Relaxed structures from a DFT study of an adatom of Cr on free-standing monolayer phosphorene

They can include metastable forms and reference structures, such as a clean host or a free molecule. Learned potentials proposed many of the starting structures, and made any amorphous part.

A slab (CrP144, charge +2, net moment 4 μB), relaxed in r2SCAN+rVV10:
145
Lattice="19.7268 0 0 0 27.5215 0 0 0 18" pbc="T T F"
P 0 22.45 7.216
P 1.645 11.864 7.327
P 4.934 11.865 7.329
P 8.221 11.866 7.33
P 11.506 11.866 7.329
P 14.793 11.865 7.329
P 18.082 11.864 7.327
P 0 13.333 7.306
P 3.289 13.333 7.307
P 6.577 13.333 7.309
P 9.864 13.333 7.309
P 13.15 13.333 7.309
P 16.437 13.333 7.307
P 1.649 16.453 7.276
P 4.939 16.459 7.285
P 8.222 16.471 7.29
P 11.506 16.471 7.29
P 14.788 16.459 7.285
P 18.078 16.453 7.277
P 0 17.919 7.275
P 3.292 17.924 7.282
P 6.576 17.936 7.289
P 9.863 17.939 7.292
P 13.151 17.936 7.29
P 16.435 17.924 7.283
P 1.674 21.014 7.268
P 18.053 21.014 7.268
P 4.939 21.071 7.314
P 8.221 21.077 7.32
P 11.507 21.077 7.32
P 14.788 21.071 7.315
P 3.283 22.526 7.328
P 6.577 22.545 7.34
P 9.864 22.545 7.341
P 13.15 22.545 7.34
P 16.444 22.526 7.329
P 1.651 25.668 7.316
P 18.076 25.668 7.316
P 0 27.132 7.311
P 1.647 2.738 7.402
P 4.931 2.713 7.416
P 8.219 2.705 7.42
P 11.508 2.705 7.421
P 14.796 2.713 7.416
P 18.08 2.738 7.402
P 0 4.204 7.407
P 3.299 4.196 7.409
P 6.579 4.175 7.421
P 9.863 4.17 7.422
P 13.148 4.175 7.421
P 16.427 4.196 7.409
P 1.645 7.289 7.397
P 4.933 7.285 7.398
P 8.22 7.28 7.399
P 11.507 7.28 7.399
P 14.794 7.285 7.398
P 18.082 7.289 7.397
P 6.578 8.749 7.378
P 9.863 8.745 7.38
P 13.149 8.749 7.379
P 0 8.757 7.373
P 3.291 8.754 7.375
P 16.436 8.754 7.376
P 4.933 25.655 7.365
P 8.221 25.653 7.379
P 11.506 25.653 7.379
P 14.794 25.655 7.366
P 3.296 27.133 7.379
P 6.578 27.123 7.391
P 9.864 27.122 7.396
P 13.149 27.123 7.391
P 16.431 27.133 7.379
P 0 23.222 9.323
P 0 0.494 9.388
P 1.644 11.076 9.431
P 4.933 11.074 9.433
P 8.22 11.071 9.434
P 11.507 11.071 9.433
P 14.794 11.074 9.433
P 18.083 11.076 9.431
P 0 14.177 9.388
P 3.289 14.178 9.389
P 6.577 14.18 9.393
P 9.863 14.183 9.392
P 13.149 14.18 9.393
P 16.438 14.178 9.39
P 1.644 15.645 9.373
P 4.933 15.645 9.38
P 8.22 15.647 9.383
P 11.507 15.647 9.383
P 14.794 15.645 9.38
P 18.083 15.645 9.374
P 0 18.732 9.368
P 3.291 18.74 9.377
P 16.436 18.74 9.377
P 6.577 18.753 9.385
P 9.863 18.758 9.388
P 13.15 18.753 9.386
P 1.642 20.201 9.363
P 4.929 20.215 9.394
P 8.218 20.223 9.401
P 11.509 20.223 9.401
P 14.798 20.215 9.394
P 18.085 20.201 9.363
P 3.304 23.319 9.446
P 6.575 23.34 9.445
P 9.863 23.34 9.446
P 13.152 23.34 9.445
P 16.424 23.319 9.447
P 1.602 24.729 9.363
P 18.126 24.729 9.364
P 3.285 0.408 9.482
P 6.575 0.402 9.494
P 9.863 0.401 9.498
P 13.152 0.402 9.494
P 16.442 0.408 9.482
P 1.673 1.916 9.496
P 4.934 1.875 9.506
P 8.219 1.871 9.51
P 11.507 1.871 9.51
P 14.793 1.875 9.507
P 18.054 1.916 9.497
P 0 5.023 9.498
P 3.288 5.018 9.5
P 6.575 5.008 9.51
P 9.863 5.006 9.51
P 13.152 5.008 9.51
P 16.439 5.018 9.5
P 1.646 6.491 9.497
P 4.936 6.483 9.499
P 8.22 6.474 9.499
P 11.507 6.474 9.499
P 14.791 6.483 9.499
P 18.081 6.491 9.497
P 0 9.607 9.452
P 3.288 9.607 9.455
P 6.576 9.606 9.458
P 9.863 9.605 9.458
P 13.151 9.606 9.458
P 16.439 9.607 9.455
P 4.93 24.812 9.451
P 8.219 24.809 9.464
P 11.508 24.809 9.464
P 14.797 24.812 9.451
Cr 0.001 26.024 10.784

A slab (CrP144, charge +1, net moment 5 μB), relaxed in r2SCAN+rVV10:
145
Lattice="19.7268 0 0 0 27.5215 0 0 0 18" pbc="T T F"
P 1.644 2.791 7.25
P 3.319 4.225 7.315
P 19.695 4.225 7.316
P 1.644 7.307 7.338
P 4.938 7.302 7.345
P 18.077 7.302 7.345
P 3.293 8.772 7.335
P 6.584 8.767 7.344
P 9.866 8.756 7.349
P 13.148 8.756 7.349
P 16.43 8.767 7.343
P 19.721 8.772 7.335
P 1.644 11.881 7.339
P 4.934 11.881 7.341
P 8.222 11.88 7.344
P 11.507 11.878 7.344
P 14.792 11.88 7.344
P 18.08 11.881 7.341
P -0.002 13.35 7.34
P 3.289 13.35 7.34
P 6.579 13.35 7.342
P 9.865 13.35 7.344
P 13.149 13.35 7.343
P 16.436 13.35 7.342
P 1.644 16.46 7.338
P 4.936 16.463 7.341
P 8.224 16.467 7.345
P 11.507 16.471 7.346
P 14.791 16.467 7.344
P 18.078 16.463 7.341
P -0.002 17.929 7.347
P 3.289 17.929 7.347
P 6.579 17.935 7.349
P 16.436 17.935 7.349
P 1.644 21.029 7.341
P 4.947 21.036 7.342
P 18.068 21.036 7.342
P 3.293 22.494 7.344
P 19.721 22.494 7.344
P 1.644 25.634 7.288
P 3.295 27.098 7.315
P 19.72 27.098 7.315
P 4.928 2.713 7.365
P 8.222 2.691 7.378
P 11.507 2.691 7.379
P 14.792 2.692 7.378
P 18.086 2.713 7.365
P 6.585 4.168 7.362
P 9.865 4.163 7.369
P 13.149 4.163 7.369
P 16.43 4.168 7.362
P 8.221 7.289 7.353
P 11.507 7.284 7.357
P 14.793 7.289 7.353
P 9.864 17.941 7.351
P 13.15 17.941 7.351
P 8.224 21.059 7.359
P 11.507 21.061 7.36
P 14.791 21.058 7.359
P 6.576 22.523 7.362
P 9.864 22.532 7.368
P 13.15 22.532 7.368
P 16.438 22.523 7.361
P 4.939 25.633 7.359
P 8.223 25.64 7.37
P 11.507 25.64 7.374
P 14.792 25.64 7.369
P 18.075 25.633 7.359
P 6.578 27.111 7.365
P 9.865 27.113 7.377
P 13.15 27.113 7.377
P 16.437 27.111 7.365
P 1.644 2.002 9.348
P 1.644 24.714 9.349
P 0.042 0.494 9.372
P 3.246 0.494 9.372
P 0.002 5.023 9.415
P 3.286 5.022 9.415
P 6.573 5.008 9.446
P 16.441 5.008 9.446
P 1.644 6.492 9.428
P 4.935 6.485 9.437
P 8.221 6.473 9.447
P 14.793 6.473 9.447
P 18.079 6.485 9.438
P -0.001 9.591 9.425
P 3.288 9.591 9.425
P 6.578 9.591 9.432
P 9.864 9.587 9.436
P 13.151 9.587 9.436
P 16.437 9.591 9.432
P 1.644 11.06 9.429
P 4.933 11.059 9.431
P 8.222 11.059 9.435
P 11.507 11.057 9.435
P 14.792 11.059 9.435
P 18.081 11.06 9.43
P -0.001 14.17 9.43
P 3.289 14.17 9.43
P 6.578 14.171 9.432
P 9.865 14.172 9.434
P 13.15 14.172 9.434
P 16.437 14.171 9.432
P 1.644 15.638 9.427
P 4.933 15.639 9.43
P 8.221 15.641 9.433
P 11.507 15.643 9.435
P 14.793 15.641 9.433
P 18.081 15.639 9.429
P 3.29 18.744 9.439
P 19.724 18.744 9.438
P 6.58 18.751 9.442
P 9.865 18.758 9.444
P 13.15 18.758 9.444
P 16.434 18.751 9.442
P 1.644 20.21 9.431
P 4.933 20.215 9.433
P 8.219 20.227 9.446
P 11.507 20.23 9.447
P 14.795 20.227 9.446
P 18.082 20.215 9.433
P 3.318 23.296 9.444
P 19.696 23.297 9.443
P 4.927 24.808 9.45
P 18.087 24.808 9.449
P 6.575 0.403 9.46
P 9.864 0.404 9.473
P 13.151 0.404 9.473
P 16.44 0.403 9.46
P 4.95 1.9 9.473
P 8.22 1.877 9.473
P 11.507 1.878 9.474
P 14.795 1.877 9.473
P 18.065 1.899 9.473
P 9.862 4.999 9.455
P 13.152 4.999 9.455
P 11.507 6.468 9.45
P 6.578 23.342 9.458
P 9.864 23.345 9.463
P 13.151 23.345 9.462
P 16.436 23.342 9.458
P 8.219 24.817 9.461
P 11.507 24.818 9.466
P 14.796 24.817 9.461
Cr 1.644 26.692 10.75

A slab (CrP144, net moment 6 μB), relaxed in r2SCAN+rVV10:
145
Lattice="19.7268 0 0 0 27.5215 0 0 0 18" pbc="T T F"
P 1.644 2.743 7.229
P 1.644 25.628 7.198
P 0.008 27.096 7.215
P 3.279 27.096 7.214
P 4.923 2.693 7.323
P 8.219 2.69 7.328
P 11.507 2.692 7.331
P 14.795 2.69 7.329
P 18.092 2.692 7.325
P 3.303 4.19 7.285
P 6.575 4.157 7.317
P 9.862 4.161 7.326
P 13.152 4.161 7.326
P 16.44 4.157 7.317
P 19.71 4.19 7.285
P 1.644 7.292 7.288
P 4.933 7.289 7.298
P 8.22 7.284 7.31
P 11.507 7.281 7.316
P 14.794 7.284 7.311
P 18.081 7.289 7.299
P 3.289 8.76 7.291
P 6.578 8.757 7.302
P 9.865 8.752 7.309
P 13.149 8.752 7.31
P 16.436 8.756 7.302
P 19.725 8.76 7.291
P 1.644 11.881 7.293
P 4.932 11.881 7.297
P 8.221 11.881 7.306
P 11.507 11.88 7.311
P 14.794 11.881 7.307
P 18.082 11.881 7.298
P 0 13.351 7.299
P 3.288 13.351 7.298
P 6.577 13.35 7.305
P 9.864 13.351 7.313
P 13.15 13.351 7.313
P 16.438 13.35 7.306
P 1.644 16.469 7.31
P 4.932 16.473 7.314
P 8.221 16.473 7.322
P 11.507 16.477 7.327
P 14.793 16.473 7.323
P 18.082 16.473 7.316
P 0.001 17.941 7.319
P 3.286 17.941 7.318
P 6.576 17.942 7.325
P 9.863 17.946 7.332
P 13.152 17.946 7.333
P 16.438 17.942 7.326
P 1.643 21.043 7.329
P 4.934 21.051 7.324
P 8.217 21.063 7.34
P 11.507 21.06 7.341
P 14.797 21.063 7.342
P 18.08 21.051 7.326
P 0.003 22.515 7.323
P 3.283 22.515 7.322
P 6.57 22.528 7.333
P 9.863 22.53 7.34
P 13.152 22.53 7.342
P 16.444 22.528 7.336
P 4.927 25.631 7.283
P 8.22 25.64 7.319
P 11.507 25.637 7.33
P 14.794 25.64 7.32
P 18.087 25.631 7.285
P 6.57 27.105 7.304
P 9.865 27.11 7.326
P 13.149 27.11 7.327
P 16.444 27.105 7.306
P 0.032 0.424 9.326
P 3.256 0.425 9.325
P 1.644 1.927 9.342
P 1.644 24.762 9.329
P 6.567 0.389 9.404
P 9.862 0.402 9.419
P 13.152 0.403 9.42
P 16.447 0.389 9.406
P 4.934 1.874 9.425
P 8.209 1.864 9.418
P 11.507 1.874 9.422
P 14.805 1.864 9.42
P 18.081 1.873 9.427
P 0.005 5.001 9.386
P 3.283 5.001 9.386
P 6.569 4.995 9.402
P 9.86 4.993 9.411
P 13.154 4.993 9.412
P 16.445 4.995 9.402
P 1.644 6.473 9.384
P 4.929 6.468 9.392
P 8.215 6.463 9.402
P 11.507 6.462 9.408
P 14.799 6.463 9.403
P 18.086 6.468 9.393
P 0.001 9.583 9.384
P 3.286 9.583 9.383
P 6.573 9.583 9.39
P 9.862 9.583 9.397
P 13.152 9.582 9.397
P 16.441 9.583 9.391
P 1.644 11.053 9.384
P 4.929 11.052 9.387
P 8.218 11.052 9.394
P 11.507 11.051 9.398
P 14.797 11.052 9.395
P 18.085 11.052 9.388
P 0.001 14.168 9.394
P 3.287 14.168 9.393
P 6.573 14.169 9.398
P 9.862 14.17 9.404
P 13.152 14.17 9.405
P 16.441 14.168 9.399
P 1.644 15.637 9.399
P 4.93 15.638 9.402
P 8.217 15.639 9.407
P 11.507 15.64 9.411
P 14.797 15.639 9.409
P 18.085 15.638 9.403
P -0.001 18.754 9.417
P 3.289 18.754 9.416
P 6.573 18.76 9.419
P 9.861 18.764 9.425
P 13.153 18.764 9.426
P 16.442 18.759 9.42
P 1.644 20.221 9.425
P 4.929 20.228 9.417
P 8.215 20.232 9.428
P 11.507 20.233 9.429
P 14.799 20.232 9.43
P 18.086 20.227 9.419
P 3.314 23.332 9.424
P 19.701 23.332 9.426
P 6.561 23.371 9.421
P 9.859 23.357 9.428
P 13.155 23.357 9.429
P 16.453 23.371 9.423
P 4.919 24.848 9.397
P 8.215 24.829 9.414
P 11.507 24.825 9.425
P 14.799 24.83 9.416
P 18.095 24.848 9.399
Cr 1.645 26.71 10.802

A slab (CrP144, net moment 4 μB), relaxed in r2SCAN+rVV10:
145
Lattice="19.7268 0 0 0 27.5215 0 0 0 18" pbc="T T F"
P 0 4.172 7.213
P 1.638 2.708 7.263
P 18.089 2.708 7.263
P 3.28 4.177 7.332
P 16.447 4.176 7.331
P 0 27.035 7.265
P 4.924 2.703 7.353
P 8.219 2.699 7.375
P 11.508 2.699 7.375
P 14.803 2.703 7.353
P 6.574 4.17 7.361
P 9.864 4.171 7.37
P 13.153 4.17 7.36
P 1.643 7.308 7.359
P 4.924 7.292 7.379
P 8.218 7.291 7.385
P 11.509 7.291 7.385
P 14.803 7.292 7.379
P 18.085 7.308 7.359
P 0 8.776 7.384
P 3.289 8.772 7.385
P 6.571 8.759 7.398
P 9.864 8.761 7.397
P 13.156 8.759 7.398
P 16.438 8.772 7.385
P 1.643 11.888 7.422
P 4.93 11.885 7.428
P 8.218 11.882 7.431
P 11.509 11.882 7.431
P 14.798 11.885 7.427
P 18.085 11.888 7.422
P 9.864 13.35 7.444
P 0 13.358 7.437
P 3.287 13.356 7.439
P 6.575 13.353 7.443
P 13.152 13.353 7.443
P 16.44 13.356 7.439
P 1.646 21.043 7.446
P 18.082 21.043 7.446
P 0 22.509 7.424
P 3.289 22.513 7.434
P 6.573 22.522 7.448
P 13.155 22.522 7.448
P 16.439 22.513 7.434
P 1.665 25.596 7.372
P 4.927 25.649 7.419
P 8.217 25.645 7.423
P 11.51 25.645 7.423
P 14.8 25.649 7.419
P 18.063 25.596 7.372
P 3.273 27.107 7.396
P 6.573 27.116 7.41
P 9.864 27.112 7.41
P 13.154 27.116 7.41
P 16.454 27.107 7.396
P 1.644 16.468 7.458
P 4.931 16.468 7.462
P 8.22 16.468 7.464
P 11.508 16.468 7.464
P 14.796 16.468 7.462
P 18.084 16.468 7.458
P 0 17.936 7.458
P 3.287 17.936 7.461
P 6.575 17.937 7.466
P 9.864 17.937 7.467
P 13.152 17.937 7.466
P 16.44 17.936 7.461
P 4.933 21.047 7.455
P 14.794 21.047 7.455
P 8.219 21.056 7.459
P 11.508 21.056 7.459
P 9.864 22.525 7.452
P 0 0.323 9.393
P 1.577 1.847 9.388
P 18.151 1.847 9.387
P 0 5.036 9.361
P 3.271 4.974 9.443
P 16.456 4.974 9.443
P 3.279 0.437 9.496
P 6.565 0.439 9.491
P 9.864 0.432 9.492
P 13.162 0.439 9.491
P 16.448 0.437 9.496
P 4.92 1.913 9.459
P 8.217 1.903 9.476
P 11.51 1.903 9.476
P 14.807 1.913 9.459
P 6.571 4.983 9.454
P 9.864 4.987 9.463
P 13.157 4.983 9.454
P 4.919 6.444 9.464
P 14.809 6.444 9.464
P 1.655 6.473 9.462
P 8.216 6.455 9.469
P 11.512 6.454 9.469
P 18.072 6.473 9.462
P 0 9.573 9.495
P 3.283 9.57 9.491
P 6.571 9.566 9.495
P 9.864 9.565 9.494
P 13.156 9.566 9.495
P 16.444 9.571 9.491
P 1.642 11.042 9.509
P 4.928 11.037 9.51
P 8.218 11.034 9.511
P 11.509 11.034 9.511
P 14.799 11.037 9.51
P 18.085 11.042 9.509
P 0 14.164 9.54
P 3.285 14.164 9.539
P 6.574 14.163 9.539
P 9.864 14.161 9.539
P 13.153 14.163 9.539
P 16.442 14.164 9.539
P 1.643 15.635 9.549
P 4.93 15.633 9.549
P 8.22 15.632 9.549
P 11.508 15.632 9.548
P 14.797 15.633 9.548
P 18.084 15.635 9.549
P 1.642 20.235 9.548
P 18.085 20.235 9.548
P 0 23.351 9.515
P 3.281 23.36 9.52
P 6.571 23.367 9.53
P 9.864 23.369 9.534
P 13.157 23.367 9.53
P 16.446 23.361 9.52
P 1.636 24.826 9.497
P 4.922 24.833 9.514
P 8.216 24.837 9.519
P 11.511 24.837 9.519
P 14.805 24.833 9.514
P 18.092 24.826 9.496
P 0 18.763 9.552
P 3.285 18.764 9.553
P 6.575 18.764 9.555
P 9.864 18.767 9.555
P 13.152 18.764 9.555
P 16.442 18.764 9.552
P 4.93 20.233 9.55
P 8.218 20.236 9.551
P 11.509 20.236 9.551
P 14.797 20.233 9.55
Cr 0 3.116 10.787

A slab (CrP144, net moment 4 μB), relaxed in r2SCAN+rVV10:
145
Lattice="19.7268 0 0 0 27.5215 0 0 0 18" pbc="T T F"
P 8.223 2.735 7.419
P 11.488 2.741 7.436
P 9.852 4.219 7.425
P 16.355 4.291 7.396
P 11.485 7.361 7.447
P 1.657 2.601 7.55
P 4.952 2.7 7.483
P 14.768 2.743 7.496
P 3.261 4.126 7.523
P 6.57 4.2 7.455
P 13.129 4.205 7.472
P 4.905 7.286 7.533
P 8.192 7.331 7.479
P 14.748 7.36 7.467
P 6.531 8.779 7.522
P 9.827 8.815 7.488
P 16.451 8.763 7.531
P 13.114 8.855 7.465
P 8.202 11.901 7.548
P 11.491 11.907 7.543
P 14.794 11.895 7.548
P 8.243 25.572 7.521
P 11.536 25.562 7.518
P 6.605 27.045 7.503
P 9.891 27.037 7.465
P 13.165 27.055 7.496
P 19.711 4.065 7.57
P 1.614 7.252 7.601
P 18.088 7.276 7.561
P 0 8.748 7.563
P 3.247 8.731 7.574
P 1.635 11.885 7.581
P 4.913 11.89 7.567
P 18.078 11.888 7.571
P 3.272 13.359 7.585
P 6.554 13.364 7.573
P 9.845 13.374 7.562
P 13.147 13.365 7.562
P 16.439 13.363 7.573
P 19.722 13.356 7.586
P 1.641 16.475 7.613
P 4.929 16.471 7.604
P 8.22 16.468 7.597
P 11.515 16.468 7.596
P 14.804 16.473 7.605
P 18.087 16.476 7.614
P 0.002 17.947 7.627
P 3.286 17.942 7.618
P 6.576 17.937 7.608
P 9.869 17.934 7.604
P 13.159 17.939 7.61
P 16.446 17.945 7.622
P 4.938 21.029 7.612
P 8.238 21.019 7.6
P 11.536 21.033 7.609
P 1.642 21.064 7.649
P 14.828 21.059 7.638
P 3.302 22.512 7.631
P 6.592 22.487 7.597
P 9.882 22.49 7.588
P 13.175 22.513 7.618
P 4.954 25.581 7.582
P 14.851 25.635 7.633
P 17.932 2.744 7.672
P 18.101 21.076 7.661
P 0.013 22.55 7.687
P 16.46 22.543 7.669
P 1.633 25.684 7.716
P 3.341 27.078 7.663
P 16.476 27.133 7.712
P 18.142 25.701 7.766
P 0.021 27.192 7.946
P 9.881 0.418 9.524
P 13.084 0.436 9.539
P 8.277 1.893 9.504
P 11.476 1.903 9.516
P 9.855 5.03 9.521
P 16.326 5.051 9.508
P 11.475 6.516 9.531
P 14.731 6.558 9.547
P 6.673 0.422 9.562
P 1.852 1.761 9.645
P 5.083 1.913 9.581
P 14.709 1.896 9.617
P 3.3 4.942 9.621
P 6.59 4.991 9.558
P 19.703 4.951 9.62
P 13.115 5.055 9.555
P 4.927 6.435 9.611
P 18.031 6.435 9.648
P 8.207 6.485 9.557
P 6.559 9.579 9.621
P 9.845 9.589 9.596
P 13.123 9.595 9.581
P 16.423 9.574 9.625
P 19.711 9.577 9.647
P 4.915 11.045 9.649
P 14.781 11.048 9.626
P 8.2 11.053 9.627
P 11.483 11.067 9.622
P 8.246 24.805 9.635
P 11.518 24.819 9.638
P 3.518 0.405 9.74
P 1.65 6.41 9.699
P 3.273 9.573 9.656
P 1.631 11.044 9.665
P 18.066 11.045 9.652
P 3.283 14.166 9.68
P 6.569 14.165 9.671
P 9.857 14.163 9.663
P 13.149 14.158 9.663
P 16.436 14.161 9.672
P 19.723 14.163 9.681
P 1.639 15.634 9.696
P 4.928 15.636 9.689
P 8.214 15.635 9.681
P 11.506 15.629 9.679
P 14.792 15.63 9.686
P 18.079 15.632 9.694
P 6.586 18.747 9.701
P 9.876 18.746 9.697
P 13.161 18.749 9.704
P 0.009 18.754 9.723
P 3.297 18.751 9.712
P 16.447 18.753 9.718
P 1.655 20.222 9.73
P 4.944 20.218 9.705
P 8.233 20.215 9.696
P 11.518 20.219 9.702
P 14.804 20.222 9.722
P 18.091 20.223 9.738
P 3.328 23.324 9.718
P 6.617 23.322 9.68
P 9.886 23.339 9.666
P 13.158 23.35 9.701
P 4.977 24.789 9.681
P 14.794 24.83 9.728
P 16.356 0.469 9.781
P 17.514 2.328 9.791
P 0.028 23.349 9.786
P 16.437 23.353 9.765
P 1.695 24.801 9.775
P 18.094 24.815 9.817
P 0.288 0.314 10.067
Cr 19.624 2.619 10.604

A slab (CrP144, charge +1, net moment 5 μB), relaxed in HSE06:
145
Lattice="19.7035 0 0 0 27.4992 0 0 0 18" pbc="T T F"
P 1.642 2.801 7.211
P 4.923 2.719 7.333
P 8.213 2.695 7.348
P 14.774 2.695 7.348
P 18.065 2.719 7.334
P 3.317 4.234 7.292
P 6.578 4.172 7.34
P 9.854 4.166 7.349
P 13.133 4.166 7.349
P 16.409 4.172 7.34
P 19.67 4.234 7.292
P 1.642 7.315 7.343
P 3.289 22.461 7.335
P 19.698 22.461 7.335
P 1.642 25.61 7.275
P 4.933 25.608 7.337
P 8.213 25.615 7.345
P 11.494 25.616 7.349
P 14.775 25.615 7.345
P 18.054 25.608 7.337
P 3.29 27.072 7.295
P 6.569 27.086 7.335
P 9.853 27.088 7.346
P 13.135 27.088 7.346
P 16.418 27.086 7.335
P 19.698 27.072 7.296
P 11.494 2.694 7.35
P 4.932 7.309 7.351
P 8.212 7.295 7.361
P 11.494 7.29 7.365
P 14.776 7.295 7.361
P 18.056 7.309 7.351
P 3.29 8.779 7.356
P 6.577 8.772 7.366
P 9.855 8.762 7.372
P 13.133 8.762 7.372
P 16.411 8.772 7.366
P 19.698 8.779 7.357
P 1.642 11.877 7.385
P 4.929 11.876 7.387
P 8.213 11.875 7.39
P 11.494 11.873 7.391
P 14.775 11.875 7.391
P 18.059 11.876 7.387
P -0.002 13.344 7.392
P 3.286 13.344 7.392
P 6.571 13.344 7.394
P 9.854 13.344 7.396
P 13.134 13.344 7.397
P 16.416 13.344 7.395
P 1.642 16.438 7.388
P 4.931 16.441 7.39
P 8.214 16.446 7.394
P 11.494 16.45 7.396
P 14.773 16.446 7.394
P 18.057 16.441 7.391
P -0.001 17.906 7.385
P 3.285 17.906 7.385
P 6.571 17.912 7.389
P 9.853 17.919 7.391
P 13.135 17.919 7.391
P 16.416 17.912 7.389
P 1.642 20.996 7.35
P 4.942 21.005 7.352
P 8.215 21.03 7.369
P 11.494 21.034 7.371
P 14.772 21.03 7.369
P 18.045 21.005 7.352
P 6.569 22.493 7.357
P 9.853 22.504 7.364
P 13.135 22.504 7.364
P 16.419 22.494 7.357
P 0.045 0.502 9.332
P 3.239 0.502 9.331
P 1.642 2.009 9.289
P 1.642 24.694 9.32
P 6.566 0.406 9.415
P 9.851 0.403 9.428
P 13.136 0.403 9.428
P 16.422 0.406 9.415
P 4.943 1.902 9.426
P 8.21 1.877 9.428
P 11.494 1.876 9.431
P 14.777 1.877 9.428
P 18.045 1.901 9.426
P 0.002 5.011 9.386
P 3.282 5.011 9.386
P 6.565 4.995 9.418
P 9.851 4.986 9.428
P 13.137 4.986 9.429
P 16.422 4.995 9.419
P 1.642 6.48 9.412
P 4.929 6.472 9.422
P 8.212 6.459 9.434
P 11.494 6.455 9.438
P 14.776 6.459 9.434
P 18.058 6.472 9.422
P 0 9.576 9.443
P 3.284 9.576 9.443
P 1.642 20.202 9.437
P 4.927 20.208 9.439
P 18.061 20.208 9.439
P 3.315 23.279 9.415
P 6.572 23.327 9.434
P 9.852 23.334 9.439
P 13.135 23.334 9.44
P 16.415 23.327 9.434
P 19.673 23.279 9.415
P 4.922 24.789 9.416
P 8.209 24.804 9.428
P 11.494 24.806 9.432
P 14.778 24.803 9.428
P 18.066 24.789 9.416
P 6.57 9.575 9.451
P 9.852 9.571 9.455
P 13.135 9.571 9.455
P 16.418 9.575 9.451
P 1.642 11.045 9.458
P 4.927 11.044 9.46
P 8.212 11.044 9.464
P 11.494 11.041 9.465
P 14.775 11.044 9.465
P 18.06 11.044 9.46
P -0.001 14.158 9.472
P 3.285 14.158 9.472
P 6.57 14.159 9.474
P 9.853 14.161 9.476
P 13.134 14.161 9.476
P 16.417 14.159 9.475
P 1.642 15.626 9.468
P 4.927 15.628 9.471
P 8.211 15.63 9.474
P 11.494 15.632 9.476
P 14.776 15.63 9.475
P 18.06 15.628 9.471
P 3.287 18.737 9.458
P 6.573 18.744 9.462
P 16.415 18.744 9.462
P 19.701 18.736 9.458
P 9.853 18.752 9.465
P 13.134 18.752 9.465
P 8.21 20.22 9.452
P 11.494 20.223 9.454
P 14.778 20.22 9.452
Cr 1.642 26.662 10.789

A slab (CrP144, net moment 6 μB), relaxed in HSE06:
145
Lattice="19.7035 0 0 0 27.4992 0 0 0 18" pbc="T T F"
P 1.642 2.743 7.188
P 1.641 25.61 7.165
P 4.916 25.614 7.233
P 18.072 25.616 7.234
P 0.015 27.081 7.183
P 3.269 27.078 7.18
P 6.558 27.087 7.25
P 4.914 2.693 7.285
P 8.208 2.692 7.279
P 11.494 2.694 7.277
P 14.779 2.692 7.278
P 18.072 2.691 7.285
P 3.298 4.191 7.253
P 6.564 4.158 7.276
P 9.85 4.162 7.279
P 13.137 4.163 7.278
P 16.424 4.157 7.276
P 19.688 4.19 7.253
P 1.642 7.29 7.266
P 4.926 7.285 7.273
P 8.209 7.281 7.278
P 11.494 7.279 7.279
P 14.778 7.281 7.277
P 18.061 7.286 7.273
P 9.852 8.75 7.279
P 13.135 8.749 7.278
P -0.001 8.757 7.273
P 3.285 8.757 7.273
P 6.569 8.753 7.277
P 16.418 8.753 7.277
P 1.642 11.872 7.28
P 4.925 11.873 7.281
P 8.21 11.872 7.283
P 11.494 11.871 7.283
P 14.777 11.872 7.282
P 18.062 11.873 7.281
P 0 13.342 7.284
P 3.283 13.342 7.284
P 6.568 13.341 7.285
P 9.852 13.341 7.286
P 13.135 13.341 7.286
P 16.42 13.341 7.285
P 1.642 16.454 7.29
P 4.925 16.458 7.292
P 8.21 16.458 7.292
P 11.493 16.462 7.292
P 14.777 16.458 7.292
P 18.062 16.458 7.291
P 0.002 17.925 7.291
P 3.282 17.925 7.291
P 6.567 17.926 7.293
P 9.851 17.929 7.294
P 13.137 17.929 7.294
P 16.42 17.926 7.293
P 1.642 21.021 7.291
P 4.927 21.033 7.283
P 8.206 21.046 7.293
P 11.493 21.043 7.289
P 14.781 21.046 7.292
P 18.061 21.033 7.283
P 0.006 22.494 7.276
P 3.278 22.494 7.276
P 6.561 22.511 7.284
P 9.85 22.512 7.284
P 13.137 22.512 7.284
P 16.427 22.51 7.284
P 8.208 25.623 7.261
P 11.493 25.619 7.267
P 14.78 25.623 7.26
P 9.852 27.092 7.266
P 13.135 27.091 7.265
P 16.429 27.088 7.252
P 0.032 0.425 9.285
P 3.253 0.424 9.283
P 6.56 0.388 9.338
P 9.851 0.401 9.348
P 13.136 0.4 9.347
P 16.427 0.389 9.34
P 1.643 1.924 9.284
P 0.004 4.994 9.343
P 3.28 4.994 9.344
P 1.642 6.465 9.346
P 18.063 6.46 9.35
P 1.642 24.738 9.281
P 4.913 24.832 9.333
P 8.206 24.814 9.344
P 11.494 24.811 9.35
P 14.781 24.814 9.343
P 18.074 24.831 9.332
P 4.929 1.872 9.371
P 8.2 1.861 9.354
P 11.494 1.872 9.353
P 14.786 1.862 9.353
P 18.059 1.873 9.372
P 6.563 4.987 9.352
P 9.85 4.986 9.355
P 13.138 4.986 9.354
P 16.424 4.987 9.351
P 4.924 6.459 9.351
P 8.207 6.454 9.354
P 11.494 6.454 9.356
P 14.781 6.455 9.353
P 0 9.575 9.354
P 3.284 9.575 9.354
P 6.568 9.574 9.355
P 9.851 9.574 9.355
P 13.136 9.574 9.355
P 16.42 9.575 9.355
P 1.642 11.044 9.357
P 4.926 11.043 9.357
P 8.21 11.044 9.358
P 11.494 11.042 9.358
P 14.778 11.044 9.357
P 18.062 11.043 9.357
P 0 14.16 9.365
P 3.284 14.16 9.365
P 6.568 14.161 9.364
P 9.852 14.162 9.364
P 13.135 14.162 9.364
P 16.42 14.161 9.364
P 1.642 15.629 9.369
P 4.926 15.63 9.368
P 8.209 15.63 9.367
P 11.494 15.631 9.367
P 14.778 15.631 9.367
P 18.061 15.63 9.368
P 3.286 18.745 9.373
P 19.701 18.745 9.372
P 6.567 18.751 9.371
P 9.851 18.755 9.371
P 13.136 18.755 9.37
P 16.42 18.751 9.37
P 1.642 20.21 9.377
P 4.924 20.218 9.366
P 8.207 20.223 9.371
P 11.494 20.224 9.367
P 14.78 20.223 9.37
P 18.063 20.218 9.366
P 3.313 23.313 9.364
P 9.848 23.344 9.357
P 13.139 23.344 9.356
P 19.675 23.312 9.364
P 6.554 23.357 9.357
P 16.433 23.356 9.356
Cr 1.644 26.667 10.835
